Computed values

We ran r2SCAN on an O atom (bonded to 1 In and 3 Zn; 2.81 Å from the defect) (the higher in shift of 2 such) at an O vacancy holding one H (charge -1; as H on metal; the missing O was bonded to 1 In and 3 Zn; nearest metals Zn at 1.8 Å, Zn at 2.2 Å, In at 2.3 Å, Zn at 2.5 Å and Zn at 3.1 Å) in indium zinc oxide (amorphous, 1 In per 5 Zn) (remark: not checked against measurements; a learned potential made the glass; it may ionize in a larger cell; metals trap two of the electrons, and in HSE06 such forms are almost never as stable as charge +1; without the cell's charged background, about 0.2 eV higher per unit of positive charge; with the core hole its sign may differ) and found that its initial-state O 1s binding-energy shift (relative to its element's mean in the defect-free film) is 0.13 eV and its initial-state O 1s binding-energy shift (relative to the same atom without the defect) is 0.24 eV.
We ran r2SCAN on an O atom (bonded to 4 In; 2.59 Å from the defect) at an O vacancy (charge 0; the missing O was bonded to 2 In and 2 Zn; nearest metals In at 2.1 Å, Zn at 2.1 Å, Zn at 2.6 Å, In at 3.2 Å and In at 3.5 Å) in amorphous indium gallium zinc oxide with an atomic ratio of In:Ga:Zn = 4:2:3 (remark: not checked against measurements; a learned potential made the glass; it may ionize in a larger cell; includes a lasting rearrangement of the glass; with the core hole its sign may differ) and found that its initial-state O 1s binding-energy shift (relative to its element's mean in the defect-free film) is 0.32 eV and its initial-state O 1s binding-energy shift (relative to the same atom without the defect) is 0.42 eV.
We ran r2SCAN on an O atom (bonded to 1 In, 1 Ga and 2 Zn; 2.84 Å from the defect) at interstitial H (charge +1; as a hydroxyl; nearest metals Zn at 2.4 Å, Ga at 2.5 Å, Ga at 2.5 Å, In at 2.6 Å and In at 3.0 Å) in low-density a-InGaZnO4 (ρ = 5.53 g/cm³) (remark: not checked against measurements; a learned potential made the glass; without the cell's charged background, about 0.2 eV higher per unit of positive charge; with the core hole its sign may differ) and found that its initial-state O 1s binding-energy shift (relative to its element's mean in the defect-free film) is 0.59 eV and its initial-state O 1s binding-energy shift (relative to the same atom without the defect) is 0.05 eV.
We ran r2SCAN on an O atom (bonded to 4 Ga; 3.38 Å from the defect) at interstitial H (charge -1; as a hydroxyl; nearest metals Ga at 2.4 Å, Ga at 2.6 Å, Ga at 2.7 Å, Ga at 2.8 Å and Ga at 2.9 Å) in amorphous Ga2O3 (remark: not checked against measurements; a learned potential made the glass; metals trap two of the electrons, and in HSE06 such forms are almost never as stable as charge +1; includes a lasting rearrangement of the glass; without the cell's charged background, about 0.2 eV higher per unit of positive charge; with the core hole its sign may differ) and found that its initial-state O 1s binding-energy shift (relative to its element's mean in the defect-free film) is 0.14 eV and its initial-state O 1s binding-energy shift (relative to the same atom without the defect) is -0.40 eV.
We ran r2SCAN on an O atom (bonded to 3 In; 3.49 Å from the defect) at interstitial H (charge +1; as a hydroxyl; nearest metals In at 2.4 Å, Zn at 2.5 Å, In at 2.6 Å, Zn at 2.9 Å and In at 3.2 Å) in indium zinc oxide (amorphous, 5 In per 1 Zn) (remark: not checked against measurements; a learned potential made the glass; without the cell's charged background, about 0.2 eV higher per unit of positive charge; with the core hole its sign may differ) and found that its initial-state O 1s binding-energy shift (relative to its element's mean in the defect-free film) is 0.16 eV and its initial-state O 1s binding-energy shift (relative to the same atom without the defect) is 0.64 eV.
When an O atom (neighbours Ga at 1.90 Å (which has 5 O), Zn at 1.91 Å (5 O), In at 2.08 Å (5 O); 2.57 Å from the defect) at an O vacancy (charge +2; the missing O was bonded to 3 In and 1 Zn; nearest metals In at 2.4 Å, In at 2.5 Å, In at 2.6 Å, Zn at 2.8 Å and In at 3.5 Å) in amorphous indium gallium zinc oxide with an atomic ratio of In:Ga:Zn = 3:1:2 is calculated with r2SCAN (remark: not checked against measurements; a learned potential made the glass; without the cell's charged background, about 0.2 eV higher per unit of positive charge; with the core hole its sign may differ), the initial-state O 1s binding-energy shift (relative to its element's mean in the defect-free film) is 0.02 eV and the initial-state O 1s binding-energy shift (relative to the same atom without the defect) is 0.42 eV.
When an O atom (bonded to 2 In and 1 Ga; 3.81 Å from the defect) (the lower in shift of 2 such) at an O vacancy holding two H (charge 0; as two H on metals; the missing O was bonded to 3 In; nearest metals In at 2.1 Å, In at 2.1 Å, In at 2.1 Å, Ga at 3.2 Å and Zn at 3.7 Å) in amorphous indium gallium zinc oxide with an atomic ratio of In:Ga:Zn = 1:2:1 is calculated with r2SCAN (remark: not checked against measurements; a learned potential made the glass; with the core hole its sign may differ), the initial-state O 1s binding-energy shift (relative to its element's mean in the defect-free film) is -0.39 eV and the initial-state O 1s binding-energy shift (relative to the same atom without the defect) is -0.11 eV.
When an O atom (bonded to 3 In and 1 Zn; 3.67 Å from the defect) at interstitial H (charge +1; as a hydroxyl; nearest metals Zn at 2.5 Å, Ga at 2.5 Å, In at 2.6 Å, Ga at 2.7 Å and In at 2.8 Å) in amorphous indium gallium zinc oxide with an atomic ratio of In:Ga:Zn = 2:1:1 is calculated with r2SCAN (remark: not checked against measurements; a learned potential made the glass; without the cell's charged background, about 0.2 eV higher per unit of positive charge; with the core hole its sign may differ), the initial-state O 1s binding-energy shift (relative to its element's mean in the defect-free film) is 0.18 eV and the initial-state O 1s binding-energy shift (relative to the same atom without the defect) is 0.04 eV.
We ran r2SCAN on an O atom (bonded to 2 In, 1 Ga and 1 Zn; 3.11 Å from the defect) at an O vacancy (charge 0; the missing O was bonded to 2 In and 2 Zn; nearest metals In at 1.7 Å, Zn at 2.1 Å, In at 2.2 Å, Zn at 2.6 Å and Ga at 3.2 Å) in amorphous In-Ga-Zn oxide (In:Ga:Zn = 3:1:1) (remark: not checked against measurements; a learned potential made the glass; with the core hole its sign may differ) and found that its initial-state O 1s binding-energy shift (relative to its element's mean in the defect-free film) is 0.26 eV and its initial-state O 1s binding-energy shift (relative to the same atom without the defect) is 0.05 eV.
We ran r2SCAN on an O atom (bonded to 2 Ga; to 3 Ga without the defect; 3.54 Å from the defect) at interstitial H (charge +1; as a hydroxyl; nearest metals Ga at 2.3 Å, Ga at 2.4 Å, Ga at 2.5 Å, In at 3.1 Å and In at 3.2 Å) in amorphous In-Ga oxide (In:Ga = 1:5) (remark: not checked against measurements; a learned potential made the glass; without the cell's charged background, about 0.2 eV higher per unit of positive charge; with the core hole its sign may differ) and found that its initial-state O 1s binding-energy shift (relative to its element's mean in the defect-free film) is -0.41 eV and its initial-state O 1s binding-energy shift (relative to the same atom without the defect) is 0.09 eV.
We ran r2SCAN on an O atom (bonded to 3 Ga; 3.87 Å from the defect) (the lower in shift of 2 such) at an O vacancy holding two H (charge +2; as one H on metal and a hydroxyl; the missing O was bonded to 3 Ga; nearest metals Ga at 1.8 Å, Ga at 1.9 Å, Ga at 2.2 Å, Ga at 3.4 Å and Ga at 3.7 Å) in gallium zinc oxide (amorphous, 5 Ga per 1 Zn) (remark: not checked against measurements; a learned potential made the glass; without the cell's charged background, about 0.2 eV higher per unit of positive charge; with the core hole its sign may differ) and found that its initial-state O 1s binding-energy shift (relative to its element's mean in the defect-free film) is -0.33 eV and its initial-state O 1s binding-energy shift (relative to the same atom without the defect) is 0.24 eV.
We ran r2SCAN on an O atom (bonded to 3 In and 1 Ga; 3.23 Å from the defect) at interstitial H (charge -1; as a hydroxyl; nearest metals In at 2.6 Å, In at 2.8 Å, In at 2.9 Å, Ga at 3.0 Å and In at 3.1 Å) in amorphous indium gallium zinc oxide with an atomic ratio of In:Ga:Zn = 2:2:1 (remark: not checked against measurements; a learned potential made the glass; the structure isn't a minimum in HSE06; metals trap two of the electrons, and in HSE06 such forms are almost never as stable as charge +1; includes a lasting rearrangement of the glass; without the cell's charged background, about 0.2 eV higher per unit of positive charge; with the core hole its sign may differ) and found that its initial-state O 1s binding-energy shift (relative to its element's mean in the defect-free film) is 0.05 eV and its initial-state O 1s binding-energy shift (relative to the same atom without the defect) is 0.14 eV.